{"formula": "Fe₄ZnGaC₂", "sg": "P6̄m2, hexagonal", "xc": "PBEsol", "density of states within about 0.4 eV of the Fermi energy [states/eV per atom]": 0.753, "spin polarization near the Fermi level [%]": -49.88, "maximum local spin moment [μB]": 1.333}
{"formula": "Fe5Pt4Pd", "sg": "C2/m", "xc": "LDA", "density of states within about 0.4 eV of the Fermi energy [states/eV per atom]": 0.809, "spin polarization near the Fermi level [%]": -35.60, "maximum local spin moment [μB]": 2.824}
{"formula": "In₂Ga₂S₃Te", "sg": "P3m1, trigonal", "case": "neutral tellurium-on-sulfur antisite defect (site 3 of 3), 32-atom supercell, elemental reference states", "xc": "HSE06+D3(BJ)", "remark": "doubtful: it includes the strain energy of another functional's geometry", "formation energy E_f [eV]": 0.44}
{"formula": "Y6RuI10", "sg": "P-1", "case": "neutral I interstitial, 34-atom cell, from the pure elements", "xc": "MACE-MPA-0 (machine-learned potential)", "formation energy E_f [eV]": -0.60}
{"formula": "ZrAl₂Si (1 0 0)", "sg": "I4/mmm, tetragonal", "case": "5.7 Å slab", "xc": "r2SCAN+rVV10", "WF [eV]": 4.59}
{"formula": "Ti₂Ta₂Zn (1 0 0)", "sg": "Fmmm, orthorhombic", "case": "6.9 Å slab", "xc": "r2SCAN", "⟨dNN⟩ [Å]": 2.707, "geometric slab thickness excluding atomic radii [Å]": 5.431, "shortest interatomic distance d_min [Å]": 2.695}
{"formula": "Mg4Co", "sg": "I4/m", "xc": "PBEsol+DMFT", "maximum long-time d-shell magnetic moment in the paramagnetic phase [μB]": 0.255, "largest instantaneous d-electron local moment [μB]": 1.285}
{"formula": "CaMg6Cu6", "sg": "C2/m", "case": "Mn substituting for Cu (site 2 of 2), 1 in 12", "xc": "PBEsol", "density of states within about 0.4 eV of the Fermi energy [states/eV per atom]": 0.462, "spin polarization near the Fermi level [%]": -8.39, "M_tot per cell [μB]": 3.083, "maximum local spin moment [μB]": 3.307}
{"formula": "Ca₃AuSn₃Ge₂", "sg": "P6̄2m, hexagonal", "xc": "PBEsol", "mean atomic volume [Å3/atom]": 24.0}
{"formula": "epsilon-nickel nitride", "case": "phosphorus incorporated on the nitrogen sublattice, 16.7% P substitution", "xc": "r2SCAN", "lattice parameter a [Å]": 4.667, "length of lattice vector c [Å]": 4.247, "mean dopant–neighbour distance over the 6 closest atoms [Å]": 2.061, "lattice volume change on a per-atom basis [%]": 4.343}
{"formula": "CuAu-type NbIr", "case": "tungsten incorporated on the iridium sublattice, 1 out of 16", "xc": "rMS-RPBEl", "density of states within about 0.4 eV of the Fermi energy [states/eV per atom]": 0.757}
{"formula": "rutile-type ruthenium dioxide", "case": "arsenic incorporated on the ruthenium sublattice, 1 out of 8", "xc": "PBEsol", "substitution energy E_sub [eV]": -0.11}